First-principles data

At the ωB97M-V//ωB97X-D3(BJ) level, gaseous PtH2 (name: platinum dihydride) shows a Pt(5d) character of the hole left by vertical ionisation of 68 %, a Pt(6s) character of the hole left by vertical ionisation of 25 %, a H(1s) character of the hole left by vertical ionisation of 6 % and a root-mean-square radius of the orbital emptied on vertical ionisation of 1.3 angstrom.
According to ωB97M-V//ωB97X-D3(BJ), gaseous Pt(PF3) (name: (trifluorophosphine)platinum) has a Pt(5d) character of the hole left by vertical ionisation of 54 %, a Pt(6s) character of the hole left by vertical ionisation of 32 %, a P(3p) character of the hole left by vertical ionisation of 5 %, a P(3s) character of the hole left by vertical ionisation of 4 % and a root-mean-square radius of the orbital emptied on vertical ionisation of 1.4 angstrom.
At the ωB97M-V//ωB97X-D3(BJ) level, gaseous Pt(CO)4 (name: tetracarbonylplatinum) shows a Pt(5d) character of the hole left by vertical ionisation of 51 %, a C(2p) character of the hole left by vertical ionisation of 17 %, a C(2s) character of the hole left by vertical ionisation of 16 %, an O(2p) character of the hole left by vertical ionisation of 11 %, a contribution from outside the free atoms' occupied shells to the orbital emptied by vertical ionisation of 5 % and a root-mean-square radius of the orbital emptied on vertical ionisation of 1.7 angstrom.
At the ωB97M-V//ωB97X-D3(BJ) level, gaseous PtOBr (name: bromooxoplatinum) (remark: a ground state's spin is unsure; spin-contaminated) shows a Pt(5d) character of the hole left by vertical ionisation of 38 %, a Pt(6s) character of the hole left by vertical ionisation of 30 %, an O(2p) character of the hole left by vertical ionisation of 26 % and a root-mean-square radius of the orbital emptied on vertical ionisation of 1.5 angstrom.
At the ωB97M-V//ωB97X-D3(BJ) level, gaseous Pt(OH) (name: hydroxoplatinum) shows a Pt(5d) character of the hole left by vertical ionisation of 50 %, a Pt(6s) character of the hole left by vertical ionisation of 39 %, an O(2p) character of the hole left by vertical ionisation of 8 % and a root-mean-square radius of the orbital emptied on vertical ionisation of 1.4 angstrom.
According to ωB97M-V//ωB97X-D3(BJ), gaseous PtBr2 (name: platinum dibromide) has a Pt(5d) character of the hole left by vertical ionisation of 55 %, a Pt(6s) character of the hole left by vertical ionisation of 32 %, a Br(4p) character of the hole left by vertical ionisation of 12 % and a root-mean-square radius of the orbital emptied on vertical ionisation of 1.4 angstrom.
According to ωB97M-V//ωB97X-D3(BJ), gaseous PtOCl (name: chlorooxoplatinum) (remark: a ground state's spin is unsure; spin-contaminated) has a Pt(5d) character of the hole left by vertical ionisation of 38 %, a Pt(6s) character of the hole left by vertical ionisation of 34 %, an O(2p) character of the hole left by vertical ionisation of 22 % and a root-mean-square radius of the orbital emptied on vertical ionisation of 1.4 angstrom.